Computed values

crystal; space group; case; theory; remark; result; lab value
IrCu3Al8; C222; +3% (001) biaxial strain; MACE-MPA-0 (machine-learned potential); -; volume 15.7 Å³ per atom; -
Nb2TiWO8; Cm; -; GGA-PBEsol; -; calculated band gap 0.00 eV; -
Ga2AlP3; P3m1; -; mBJ; -; calculated smallest direct gap 2.753 eV; -
ordered Ge0.5Si0.5C; Amm2; -; GFN1-xTB (tight binding); doubtful: it relaxed to a cell whose proportions differ from the given one's by over 8%; volume 17.6 Å³ per atom; -
K2AgF4; C2/m; -; DFT-LDA; doubtful: it includes the strain energy of another functional's geometry; energy relative to the Cmmm structure -82.54 meV/atom; -
HfTaSi4; Amm2; -; PET-OMAD-S (machine-learned potential); -; energy of formation -0.53 eV per atom; -
ordered GeS0.5Se0.5; Pmn21; -; rev-vdW-DF2; -; longest distance from Se to its first shell of neighbours 2.598 Å; -
SrAl4; I4/mmm; +3% uniaxial strain along [001]; GGA-PBE; doubtful; density of states within about 0.2 eV of the Fermi level 0.265 states/eV per atom; -
CoIrCuAl; I-4m2; -; SevenNet-l3i5 (machine-learned potential); -; bulk modulus 201 GPa; -
MgMnS2; C2/m; +2.25% shear strain between [001] and [010]; HSE; -; largest spin moment on one atom 4.436 μB; -
K4ZnAs2; R-3m; -; HSE06@PBE; -; calculated band gap 1.38 eV; -
Ga5AlN6; Cm; -; PET-MAD-S 1.6 (machine-learned potential); -; "shear modulus (Hill average) 112.8 GPa; Young's modulus (Hill average) 283.0 GPa; Poisson's ratio (Hill average) 0.255; Vickers hardness (empirical estimate) 17.03 GPa; longitudinal speed of sound in a polycrystal 7.770 km/s; transverse speed of sound in a polycrystal 4.458 km/s"; -
ordered Ge0.2Si0.8; R-3m; -; Tersoff (force field); -; volume 20.5 Å³ per atom; -
TiSi2O6; C222; at a pressure of 4 GPa; GGA-PBEsol; -; calculated band gap 4.37 eV; -
Pb2SnTiO6; P21/c; +3% (001) biaxial strain; GGA-PBEsol; -; mean electron mass 0.49 electron masses; -
Hf3Nb2Mo3N8; Pm; +3% uniaxial deformation along [100]; GGA-PBEsol; -; "density of states within about 0.4 eV of the Fermi level 0.398 states/eV per atom; energy relative to the unstrained cell 10.32 meV/atom; uniaxial stress, positive in tension 10.55 GPa"; -
TiO2; P3221; fixed SnO2 cell; GGA-PBEsol; -; calculated smallest direct gap 3.673 eV; unstrained TiO2 (anatase, I41/amd): smallest direct gap = 3.5 eV
Sn2GeSi3N8; Pm; -; HSE06@PBE; -; calculated band gap 3.18 eV; -
RbKCa2F6; Fm-3m; +3% uniaxial deformation along [001]; WC; -; mean electron mass 0.53 electron masses; -
ordered Nb0.5Ta0.5N; P-3m1; -; PET-OMat-S (machine-learned potential); -; volume 11.0 Å³ per atom; -
ZnHgS2; P3m1; on the lattice of CdHgS2; optB88-vdW; -; lowest optical phonon at the zone centre (negative if imaginary) 43.63 cm⁻¹; -
Ba2TiSnO6; P4/mmm; +2.4% (001) biaxial strain; SCAN; -; calculated band gap 2.57 eV; -
TiTaSiGe; Pmmm; -; AM05; -; density of states within about 0.2 eV of the Fermi level 0.485 states/eV per atom; -
Ba2PbTi3O9; P4/mmm; -; MACE-MPA-0 (machine-learned potential); -; volume 12.9 Å³ per atom; -